First-principles data

Within r2SCAN-D4//ωB97X-D3(BJ), the gas-phase DEA reaction SeH(NCO) + e⁻ → Se(NCO)⁻ + H (remark: not checked against measurements) is found to have a thermochemical threshold Eth(0 K) of 0.47 eV.
Within CCSD(T)//ωB97X-D3(BJ), the gas-phase dissociative ionization e⁻ + PhCHO → C7H5O (SMILES O=[C]c1ccccc1) + H⁺ + 2 e⁻ (parent molecule: benzaldehyde) is found to have a thermochemical threshold Eth(0 K) of 17.46 eV.
the gas-phase electron-impact dissociative ionization Al(allyl) + e⁻ → allyl⁺ + Al + 2e⁻ was studied in ωB97M-V//ωB97X-D3(BJ) (remark: not checked against measurements), where its thermochemical threshold Eth(0 K) equals 10.76 eV.
the gas-phase dissociative ionization e⁻ + ZnEt(SH) → Zn(SH)⁺ + C2H5 + 2 e⁻ was studied in PBE0-D3(BJ)//ωB97X-D3(BJ) (remark: not checked against measurements), where its thermochemical threshold Eth(0 K) equals 10.93 eV.